Crystal	Space group	System	Functional	Remark	Work function [eV]	measured
LaPd2Ge2(100) surface	I4/mmm, No. 139	6.6 Å thick	r²SCAN	-	3.97	-
CrCS	Pmn21	(100) surface, 5.8 Å film	LDA	doubtful: the cells may differ in a second way, such as a distortion that only some of them made, so their differences needn't come from the stated change	4.95	-
ordered W0.5Mo0.5Te2	-	Sb-on-Te substitution (site 2 of 4) in a sheet, 1 of 24 replaced	GGA-PBE	doubtful	4.59	-
ZrTiCS	R3m	(11-20) surface, 5.0 Å film	RPBE	-	3.43	-
ordered NiGe0.5Si0.5(100) surface	Pmn21, No. 31	5.1 Å thick	optB88-vdW	-	4.50	-
PdPtS2(100) surface	P2/m, No. 10	21.4 Å thick	GGA-PBEsol	-	5.45	-
ZrTiN2	P4/mmm	(110) surface, 6.7 Å film	GGA-PBE	-	2.44	-
B20 NiSi	P213	(001) surface, 6.7 Å film	GGA-PBEsol	-	4.68	NiSi (Pnma): work function = 4.82 eV
Ru3Co4(100) surface	C2/m, No. 12	4.1 Å thick	LDA	-	5.18	-
NiCu6	-	(001)-oriented film, film thickness ~8 Å, {311}-oriented with respect to the parent cubic axes, Au in place of the outermost Cu	GGA-PBEsol	-	5.11	-
Fe2S3	R-3c	(0001) surface, 6.9 Å film	r2SCAN+rVV10	doubtful	5.08	-
TaVP2	Imm2	(100) surface, 8.1 Å film	vdW-DF	-	4.57	-
Ti3NbAl2C2(11-20) surface	P3m1, No. 156	7.7 Å thick	GGA-PBE	-	3.29	-
MnVP2	Pmn21	(010) surface, 15.8 Å film	GGA-PBEsol	doubtful	4.87	-
Hf	-	(10-10) film, about 11 Å thick, with Sc for the outermost Hf	GGA-PBE	-	3.29	-
CoPtAl2(110) surface	P4/mmm, No. 123	6.4 Å thick	GGA-PBE	-	4.85	-
PdSbTe(001) surface	P213, No. 198	10.0 Å thick	r²SCAN	-	4.65	-
ZrPtGe(110) surface	F-43m, No. 216	6.5 Å thick	GGA-PBEsol	-	4.12	-
RuCuAl4(100) surface	P4/nmm, No. 129	8.3 Å thick	PBE+rVV10L	-	4.21	-
NiCu5(010) surface	Cmmm, No. 65	10.6 Å thick	GGA-PBEsol	-	4.75	-
C14 ScMn2(10-10) surface	P63/mmc, No. 194	12.6 Å thick	GGA-PBEsol	doubtful	3.31	-
NaMo3S3(0001) surface	P63/m, No. 176	11.1 Å thick	LDA	-	4.85	-
CoB	Pnma	(001) surface, 7.8 Å film	GGA-PBEsol	-	5.19	-
Pb3Si2C3	-	neutral vacancy on the C sublattice (site 2 of 3) in a sheet, 32-atom simulation cell	GGA-PBEsol	doubtful	4.16	-